First-principles data

Pb2Ti4O9ClF in Cm by r2SCAN meta-GGA -> V/N 13.7 Å^3/atom
Cs2TiF6 (cesium hexafluorotitanate) in Fm-3m, #225, (110) slab, 12.7 Å film by r2SCAN meta-GGA -> surface energy σ 0.15 J/m²
Sr2Pd6CuAg3 in P-6m2 by DFT (PBEsol) -> V/N 18.6 Å^3/atom
AsO4Pd(110) in I41md, #109, 9.2 Å film by TASK -> E_vac − E_F 7.28 eV
Cu2InPd in P4/mmm, #123, neutral antisite copper on the palladium sublattice (CuPd), 32-atom cell by DFT-LDA -> electronic density of states near the Fermi level (within about 0.4 eV) 0.371 states/eV per atom
CdCr2S4 (cadmium chromium sulfide) in I41/amd, #141 by r2SCAN meta-GGA -> lattice parameter a 7.273 Å, c 10.28 Å
AgAlS2 (silver aluminum sulfide) in P3m1, #156, substitutional carbon impurity at the sulfur site (CS) (4-fold site), 1 in 18 by DFT (PBEsol) -> ΔE_sub 5.82 eV
Ba5Nb4O15 in P-3m1, Sn substituting for Nb (6-fold site), 1 in 4 by r2SCAN meta-GGA -> lattice parameter a 5.828 Å, c 11.85 Å, avg. dopant–NN distance (6 neighbors) 2.075 Å, lattice volume change on a per-atom basis 0.905 %